First-principles data

When CH$_2$ on C$_2$H$_5$-precovered Ru(0001) (5.9 C$_2$H$_5$/nm²) (1.02 nm² cell) is calculated with rev-vdW-DF2 (remark: the layer rearranges into a higher form than its reference, and a lower one may exist), the shortest bond from adsorbate C to surface Ru is 2.04 Å, the shortest bond from adsorbate H to surface Ru is 1.78 Å and the longest C-H bond length within the adsorbate is 1.24 Å.